| crystal | symmetry | system | functional | remark | result |
|---|---|---|---|---|---|
| TiBiS2 | P-6m2 | +3.6% shear strain between [11-20] and [0001] | WC | doubtful | mean magnitude of the group velocity on the Fermi surface 3.940 10⁵ m/s |
| ordered Mg0.2Cd0.8S | R3m | - | PBEsol | - | elastic-constant Debye temperature TD 233.8 K |
| BaMg4Ge2Si | P4/mmm | - | HSE06 | - | computed E_gap 0.00 eV |
| cadmium carbodiimide | I-4m2 | - | PET-OMat-S (machine-learned potential) | - | heat of formation 0.02 eV/atom |
| Cu2 In1 Ta1 | Fm-3m | +3% (110) biaxial strain | PET-OMat-S (machine-learned potential) | without LO-TO splitting | highest-frequency Γ mode without LO–TO splitting 184 cm-1 |
| Cs1 F1 H2 Sr1 | P4/mmm | +3% (001) biaxial strain | r2SCAN+D3(BJ) | - | minimum optical phonon frequency ω_min at the Γ point (imaginary modes negative) 27.80 cm-1; mean clamped-ion dielectric constant 2.709; long-wavelength index of refraction (isotropic average) 1.646; signed birefringence (nε − nω) -0.018 |
| Cr1 Ir1 Ta2 | P4/mmm | -3.6% (001) biaxial strain, out-of-plane dimension fixed | AM05 | - | density of states within about 0.2 eV of the Fermi energy 0.592 states/eV per atom; mean magnitude of the group velocity on the Fermi surface 4.042 10⁵ m/s |
| K1 Po2 Sc1 | P63/mmc | - | PBEsol | doubtful | low-frequency dielectric constant 20.0 |
| Zr2TiTe6 | C2/m | - | rVV10 | - | heat of formation -0.77 eV/atom |
| HfZrH4 | P4/mmm | - | OFR2 | - | mean atomic volume 8.7 A^3/atom |
| Mn2CdGe | I4mm | - | r2SCAN | doubtful: the cells may be in different spin or electronic states, so their differences needn't come from the stated change | ρ 8.277 g/cm³; ⟨dNN⟩ 2.475 angstrom; lattice constant a 2.793 angstrom; c-axis lattice parameter 15.16 angstrom; mean Cd-site bond distance (CN = 10) 2.840 angstrom |
| B3 C1 Pd8 | P422 | - | LDA | - | computed E_gap 0.00 eV |